DFT results

Formula & Case & Functional & Remark & Distance from the emptied site to the nearest Zr (after relaxation) [Å] & Distance from the emptied site to the nearest O (after relaxation) [Å] & Distance from the emptied site to the nearest Hf (after relaxation) [Å] \\
\hline
orthorhombic (Pca2_1) Hf$_{0.5}$Zr$_{0.5}$O$_2$(001) ferroelectric capacitor with Ti-terminated TiN(111) electrodes at zero bias & 8 cation planes thick, ordered alloy, rock-salt TiN strained to fit the film, abrupt single-domain model, polarization counted from cubic fluorite, polarized from bottom to top, with one O vacancy between cation planes 6 and 7 from the bottom, on a site that is threefold in the bulk, one per 79 Å², neutral cell & r²SCAN+rVV10 & not checked against measurements; the film became distorted at an interface & 2.19 & 2.51 & 2.05 \\
(001)-oriented polar orthorhombic Hf$_{0.5}$Zr$_{0.5}$O$_2$ (space group Pca2_1) between short-circuited (110)-oriented molybdenum electrodes & 8 cation planes thick, ordered alloy, bcc Mo strained to fit the film, abrupt single-domain model, polarization counted from cubic fluorite, polarized from bottom to top, with one O vacancy between cation planes 5 and 6 from the bottom, on a site that is fourfold in the bulk, one per 79 Å², neutral cell & r²SCAN+rVV10 & not checked against measurements & 2.09 & 2.36 & 2.21 \\